DFT results

B2 nickel monoaluminide [Pm-3m], under +2.25% shear between [001] and [110] / HSE06 hybrid DFT / lowest optical phonon frequency at Γ (imaginary shown as negative) 276.8 cm^-1
ordered W0.5Mo0.5Pt [Pmmm] / HISS / lowest optical phonon frequency at Γ (imaginary shown as negative) 98.84 cm^-1